Simulation summary

formula; space group; case; functional; ΔEf [eV]
tetragonal Ba2Mg4Sn3Sb; #115; neutral antisite Sb on the Mg sublattice (SbMg) (site 1 of 3), vs. pure elements, 40 atoms/cell; SevenNet-l3i5 (machine-learned potential); 0.8
triclinic ordered Ga1.5Al0.5NSb; #1; neutral vacancy on the Sb sublattice (VSb) (next to 2 Al, 2 Ga and 4 Sb), vs. pure elements, 32 atoms/cell; MACE-MPA-0 (machine-learned potential); 0.5